Sc3MgO (Pmmm); DFT-r2SCAN; Sc–O nearest-neighbor distance 2.17 Å; Sc–Mg nearest-neighbor distance 3.22 Å